rev-vdW-DF2 run on H-covered Si(001)-2×1, band of the Si-H stretch of SiH2 bonded to two Si (the lower in wavenumber of 2 such; one mode per cell) at the reacting site before the step H* + H* → H2(g) (with both atoms from the first of two neighbouring top atoms that aren't dimerised (SiH-H and GeH-H); each site atom also has an outer H), 2.4 nm² cell (remark: not checked against measurements) finished: absolute IR intensity A per cell (E-field perpendicular to the surface) = 4.5 km/mol
rev-vdW-DF2 run on α-cristobalite SiO2(101) with 4.9 single silanols per nm², band of the antisymmetric N-H stretch of NH2 bonded to Hf (one mode per cell) at the reacting site after the step O-HfCl3* + NH3 → O-HfCl2(NH2)* + HCl (earlier: HfCl4 binds at O-H and loses Cl as HCl), 1.6 nm² cell (remark: not checked against measurements; the product may have lower forms) finished: absolute IR intensity A per cell (E-field perpendicular to the surface) = 7.9 km/mol